Simulation summary

| Crystal | Case | Method | Remark | Result |
|---|---|---|---|---|
| Al on Zr's site near the interface of amorphous ZrO2 on amorphous Al2O3 | 1.3 Å into the amorphous ZrO2 from interface 1, at a site bonded to 7 O | DFT-HSE06 | one site in one model; a metastable level; involves a charge at which the stack's own anions bond to each other; not converged with the cell's size; this method missed its lab check | thermodynamic transition level ε(+1/0) relative to the valence band maximum of amorphous ZrO2 2.45 eV; CTL (+1/0) depth below the a-ZrO2 CBM 2.61 eV; thermodynamic transition level ε(+1/0) relative to the valence band maximum of amorphous Al2O3 2.50 eV; CTL (+1/0) depth below the a-Al2O3 CBM 2.94 eV |
| an O vacancy with added 2 H near the interface of amorphous ZrO2 on amorphous SiO2 | 1.2 Å into the amorphous ZrO2 from interface 1 | TASK | one site in one model; a metastable level in HSE06; the passivant doesn't stay bonded at the defect; the defect moves or rebonds away from this site; a nearby site is lower; a lower state of another sort isn't counted; the same calculation in HSE06 missed its lab check | thermodynamic transition level ε(+4/+3) relative to the valence band maximum of amorphous ZrO2 3.45 eV |